With transition-state theory on RPBE with r2SCAN+rVV10's prefactor, we obtain for a single Ag adatom at a type-A step edge (square microfacet) of Re(0001) (remark: the same calculation in r2SCAN+rVV10 missed its lab check on barriers) a rate per path of descending the step by a hop (25 °C) of 5.4e+08 s⁻¹, a rate per path of descending the step by a hop (100 °C) of 2.6e+09 s⁻¹, a rate per path of descending the step by a hop (250 °C) of 1.5e+10 s⁻¹ and a rate per path of descending the step by a hop (400 °C) of 4e+10 s⁻¹.

Calculations on a single Al atom adsorbed at the B step edge (triangular microfacet) of Au(111) with transition-state theory on r2SCAN+rVV10 (remark: this method missed its lab check on barriers; the adatom is metastable, as it's lower once it enters or rearranges the surface) yield a rate per path of descending the step by a hop (25 °C) of 1.3e+08 s⁻¹, a rate per path of descending the step by a hop (100 °C) of 1e+09 s⁻¹, a rate per path of descending the step by a hop (250 °C) of 1.1e+10 s⁻¹ and a rate per path of descending the step by a hop (400 °C) of 4.1e+10 s⁻¹.

Calculations on a single Pt adatom at a close-packed step of Pt(100) with transition-state theory on PBEsol with r2SCAN+rVV10's prefactor (remark: the same calculation in r2SCAN+rVV10 missed its lab check on barriers) yield a rate per path of descending the step by a hop (25 °C) of 4.6e-10 s⁻¹, a rate per path of descending the step by a hop (100 °C) of 1.1e-05 s⁻¹, a rate per path of descending the step by a hop (250 °C) of 1.0 s⁻¹ and a rate per path of descending the step by a hop (400 °C) of 570 s⁻¹.

With transition-state theory on r2SCAN+rVV10 with PBEsol's prefactor, we obtain for a single Cr adatom at a B step (with a triangular microfacet) of Rh(111) (remark: this method missed its lab check on barriers; the slab's magnetism may be an artefact) a rate per path of descending the step by a hop (25 °C) of 800 s⁻¹, a rate per path of descending the step by a hop (100 °C) of 62000 s⁻¹, a rate per path of descending the step by a hop (250 °C) of 8.8e+06 s⁻¹ and a rate per path of descending the step by a hop (400 °C) of 1.4e+08 s⁻¹.